We ran r2SCAN on the 14 O atoms (those within 4 Å of the defect) at interstitial H (charge -1; as H on metal; nearest metals Ga at 1.5 Å, Ga at 2.7 Å, Ga at 2.9 Å, In at 3.2 Å and Ga at 3.3 Å) in a-InGaO (In:Ga = 1:5) (remark: not checked against measurements; a learned potential made the glass; usually not the lowest form at this charge; includes a lasting rearrangement of the glass; without the cell's charged background, about 0.2 eV higher per unit of positive charge) and found that its mean O 1s binding energy shift in the initial-state approximation, relative to the same atoms without the defect is -0.03 eV. When the 19 O atoms (those within 4 Å of the defect) at an O vacancy with one H 3.7 Å away (charge -1; as H on metal; the missing O was bonded to 1 In and 2 Zn; the metals nearest to the vacant site are Zn at 1.7 Å, In at 1.8 Å, Zn at 1.8 Å, Zn at 3.0 Å and In at 3.4 Å) in a-InZnO (In:Zn = 2:1) is calculated with r2SCAN (remark: not checked against measurements; a learned potential made the glass; it may ionize in a larger cell; metals trap two of the electrons, and in HSE06 such forms are almost never as stable as charge +1; without the cell's charged background, about 0.2 eV higher per unit of positive charge), the mean O 1s binding energy shift in the initial-state approximation, relative to the same atoms without the defect is -0.01 eV. When the 13 non-hydroxyl O atoms (those within 4 Å of the defect) at interstitial H (charge +1; as a hydroxyl; nearest metals Zn at 2.4 Å, In at 2.5 Å, In at 2.6 Å, In at 2.7 Å and In at 3.0 Å) in amorphous phase of In-Ga-Zn-O with 5:1:6 cation stoichiometry is calculated with r2SCAN (remark: not checked against measurements; a learned potential made the glass; the structure isn't a minimum in HSE06; without the cell's charged background, about 0.2 eV higher per unit of positive charge), the mean O 1s binding energy shift in the initial-state approximation, relative to the same atoms without the defect is 0.16 eV. When the 12 O atoms (those within 4 Å of the defect) at an O vacancy (charge 0; the missing O was bonded to 1 In and 2 Ga; nearest metals Ga at 1.5 Å, In at 1.9 Å, Ga at 2.4 Å, In at 3.2 Å and Ga at 3.6 Å) in a-InGaO (In:Ga = 1:2) is calculated with r2SCAN (remark: not checked against measurements; a learned potential made the glass), the mean O 1s binding energy shift in the initial-state approximation, relative to the same atoms without the defect is -0.06 eV. We ran r2SCAN on the 11 O atoms (those within 4 Å of the defect) at interstitial H (charge -1; as H on metal; nearest metals In at 2.0 Å, In at 2.1 Å, In at 2.4 Å, In at 2.8 Å and In at 3.3 Å) in amorphous In2O3 (remark: not checked against measurements; a learned potential made the glass; usually not the lowest form at this charge; without the cell's charged background, about 0.2 eV higher per unit of positive charge) and found that its mean O 1s binding energy shift in the initial-state approximation, relative to the same atoms without the defect is -0.06 eV. We ran r2SCAN on the 9 O atoms (those within 4 Å of the defect) at an O vacancy (charge +2; the missing O was bonded to 2 In and 2 Zn; nearest metals Zn at 2.3 Å, Zn at 2.4 Å, In at 2.5 Å, In at 2.6 Å and Zn at 2.9 Å) in a-InZnO (In:Zn = 1:3) (remark: not checked against measurements; a learned potential made the glass; without the cell's charged background, about 0.2 eV higher per unit of positive charge) and found that its mean O 1s binding energy shift in the initial-state approximation, relative to the same atoms without the defect is 0.32 eV. When the 11 O atoms (those within 4 Å of the defect) at interstitial H (charge -1; as H on metal; nearest metals Zn at 1.7 Å, Zn at 1.7 Å, Ga at 2.5 Å, Ga at 3.1 Å and Ga at 3.3 Å) in amorphous Ga-Zn oxide (Ga:Zn = 2:1) is calculated with r2SCAN (remark: not checked against measurements; a learned potential made the glass; usually not the lowest form at this charge; includes a lasting rearrangement of the glass; without the cell's charged background, about 0.2 eV higher per unit of positive charge), the mean O 1s binding energy shift in the initial-state approximation, relative to the same atoms without the defect is -0.05 eV. We ran r2SCAN on the 10 O atoms (those within 4 Å of the defect) at an O vacancy (charge +2; the missing O was bonded to 2 In and 1 Ga; nearest metals Ga at 2.1 Å, In at 2.4 Å, In at 2.4 Å, In at 3.5 Å and Ga at 3.7 Å) in amorphous In-Ga-Zn oxide (In:Ga:Zn = 3:2:1) (remark: not checked against measurements; a learned potential made the glass; without the cell's charged background, about 0.2 eV higher per unit of positive charge) and found that its mean O 1s binding energy shift in the initial-state approximation, relative to the same atoms without the defect is 0.45 eV.